DFT results

Compound	System	Theory	Remark	Result
near-interface Fe_In in an a-HfO2/a-In3GaZn2O8 stack	0.7 Å from interface 2 in a-In3GaZn2O8, coordinated by 6 O	TASK	one site in one model; one charge is only metastable; the glass itself may hold the carrier; includes a wider rearrangement of the stack; not converged with the cell's size	transition level above valence band of amorphous In3GaZn2O8 (+2/+1) -0.53 eV
extra O atom at an interstitial site near the amorphous Al2O3/amorphous In3GaZn2O8 interface	3.6 Å into the amorphous Al2O3 from interface 1, bonded to 1 Al + 1 In + 1 O at charge +1, bonded to 3 Al at charge -2	r2SCAN meta-GGA	one site in one model; a metastable level in HSE06; the glass itself may hold the carrier; not converged with the cell's size; the same calculation in HSE06 missed its lab check	transition level above valence band of amorphous In3GaZn2O8 (0/-1) 0.75 eV; transition level above valence band of amorphous In3GaZn2O8 (-1/-2) 0.91 eV